Calculated properties

We ran EAM (force field) on Al2Mo5Ti in P-4m2 and found that its c44 is 70.43 GPa, its ν (Hill average) is 0.302, its longitudinal acoustic velocity (polycrystalline average) is 6.473 km s⁻¹, its polycrystalline transverse sound velocity is 3.444 km s⁻¹ and its Debye temperature from elastic constants is 448.5 K.
We ran PET-OMat-S (machine-learned potential) on PdSrBr6 in R-3 and found that its c44 is 9.12 GPa, its ν (Hill average) is 0.350, its longitudinal acoustic velocity (polycrystalline average) is 2.442 km s⁻¹, its polycrystalline transverse sound velocity is 1.173 km s⁻¹ and its Debye temperature from elastic constants is 123.9 K.
When Zn3Cd2SSe4 in R3m is calculated with Stillinger-Weber (force field), the c44 is 27.67 GPa, the ν (Hill average) is 0.283, the longitudinal acoustic velocity (polycrystalline average) is 4.503 km s⁻¹, the polycrystalline transverse sound velocity is 2.476 km s⁻¹ and the Debye temperature from elastic constants is 284.4 K.
When Mg3Hg3Se5Te in P3m1 is calculated with SG4, the c44 is 11.41 GPa, the ν (Hill average) is 0.373, the longitudinal acoustic velocity (polycrystalline average) is 3.306 km s⁻¹, the polycrystalline transverse sound velocity is 1.487 km s⁻¹ and the Debye temperature from elastic constants is 163.6 K.